OH-terminated a-Al2O3 (rearranged) after substitution of Cl for 3.6 OH per nm², 1.11 nm² surface cell
functional: r2SCAN+rVV10
remark: a rebuilt layer, which a real surface needn't reach; from a provisional projection; one patch of a glass that a learned potential made
mean ICOHP of the intact back bonds to O before the modification (surface Al bonded to 1 Cl of the added atoms): -5.59 eV

initially bare amorphous InGaZnO4 surface at an adsorbed HCl coverage of 12.0 nm⁻², 1.16 nm² surface cell
functional: r2SCAN+rVV10
remark: a rebuilt layer, which a real surface needn't reach; from a provisional projection; one patch of a glass that a learned potential made
mean ICOHP of the intact back bonds to O before the modification (surface Zn bonded to 2 Cl of the added atoms): -2.79 eV
mean ICOHP of the intact back bonds to O after the modification (surface Zn bonded to 2 Cl of the added atoms): -1.60 eV

initially bare bixbyite Y2O3(111), after adsorbing 9.3 HCl per nm², 1.94 nm² cell
functional: r2SCAN+rVV10
remark: a rebuilt layer, which a real surface needn't reach; from a provisional projection
mean ICOHP of the intact back bonds to O before the modification (lifted surface Y bonded to 3 Cl of the added atoms): -4.37 eV
mean ICOHP of the intact back bonds to O after the modification (lifted surface Y bonded to 3 Cl of the added atoms): -2.74 eV

initially bare anatase TiO2(001), after replacing 10.9 O per nm² by 2 F each, 1.28 nm² cell
functional: r2SCAN+rVV10
remark: a rebuilt layer, which a real surface needn't reach; from a provisional projection; the starting surface has a lower form
mean ICOHP of the intact back bonds to O before the modification (surface Ti bonded to 3 F of the added atoms): -4.18 eV
mean ICOHP of the intact back bonds to O after the modification (surface Ti bonded to 3 F of the added atoms): -3.88 eV